PBEsol gives Sn2Ge2Te7Se (P1) an average bond length from Te to its 2 closest atoms of 2.704 Å.
PBEsol predicts that TeSe (C2) has an average bond length from Te to its 2 closest atoms of 2.671 Å and an average bond length from Se to its 2 closest atoms of 2.671 Å.
HSE06 predicts that triclinic ordered Ga2Te0.5Se2.5 (P1, no. 1) has an average bond length from Te to its 2 closest atoms of 2.534 Å.
r²SCAN+D3(BJ) predicts that Si2STe3 (Cm) has an average bond length from Te to its 2 closest atoms of 2.514 Å.